Calculated properties

HSE06+D3(BJ) run on RhPoAt (C2/m), sheet, 3 layers finished: calculated lowest direct band-gap energy E_dir = 1.065 eV
r²SCAN+rVV10 run on MnIrCl6 (C2), sheet, 2 layers finished: net magnetic moment μ = 0.50 Bohr magnetons per atom
DFT-r2SCAN run on (101)-oriented tetragonal Ca1 Cu4 Zn2 surface (No. 139), 7.8 Å film finished: WF = 4.40 eV
r²SCAN+rVV10 run on rhombohedral Au1 Cu1 Rh2 Sc4 (No. 166), nickel replacing copper, 1 in 4 finished: near-Fermi-level density of states (DOS, window half-width ≈ 0.4 eV) = 0.570 states/eV per atom
DFT-PBEsol run on orthorhombic Bi3 In1 Se6 (No. 36) finished: electron band mass = 0.17 m₀
DFT-PBEsol run on triclinic Cl8 K1 Pb1 Rb2 Sn1 (No. 2) (remark: doubtful: the average over energy may be far from the value at the Fermi level itself, and can even change the other way) finished: near-Fermi-level density of states (DOS, window half-width ≈ 0.4 eV) = 0.214 states/eV per atom
MACE-MPA-0 (machine-learned potential) run on rhombohedral Ti2 W3 (No. 166) finished: V/N = 16.2 Å³ per atom
WC run on Ba2Mg6Sn3 (P31m), Mn substituting for Mg (7-fold site), 1 in 18 finished: near-Fermi-level density of states (DOS, window half-width ≈ 0.4 eV) = 0.371 states/eV per atom, DOS spin polarization near EF = -2.59 %, net spin magnetic moment per cell = 4.012 μ_B, highest spin magnetic moment among all atomic sites = 4.376 μ_B